Simulation summary

diffusion of the Al self-interstitial along the coincidence interface of RuAl(110) with N-terminated TiN(111), matched at 13:21 surface cells, rotated by 11.3°, TiN strained by 1.7% and -1.2%; r2SCAN meta-GGA (remark: this method missed its lab check; an idealized interface; the defect's lowest form includes an antisite, and might come apart; a path might leave an antisite behind); lowest-direction migration energy relative to bulk 1.30 eV; migration barrier in the easiest direction minus the bulk's, plus the segregation energy -1.23 eV
diffusion of the interstitial C along the coincidence interface of Si-terminated CoSi2(111) with β-Si3N4(0001), matched at 4:1 surface cells, rotated by 0°, Si3N4 strained by -1.2% and -1.2%; r2SCAN meta-GGA (remark: this method missed its lab check; an idealized interface; the defect's lowest form includes an antisite, and might come apart; some host atoms leave their sites in the lowest form; depends on the coverage, as the cell is narrow); lowest-direction migration energy relative to bulk 0.10 eV; migration barrier in the easiest direction minus the bulk's, plus the segregation energy -0.81 eV
diffusion of the pair of substitutional Al and a vacancy on Ta sites along the (11-22) twin boundary in WC-type TaN; DFT (PBEsol) (remark: not checked against measurements; not relaxed in its magnetic state); lowest-direction migration energy relative to bulk -1.13 eV; migration barrier in the easiest direction minus the bulk's, plus the segregation energy -3.69 eV
diffusion of the O vacancy along the Σ3 (112)[1-10] symmetric tilt grain boundary in rock-salt MgO, charge 0; HSE06 hybrid DFT (remark: the same calculation in r2SCAN missed its lab check; not relaxed in its magnetic state); lowest-direction migration energy relative to bulk -1.96 eV; migration barrier in the easiest direction minus the bulk's, plus the segregation energy -2.73 eV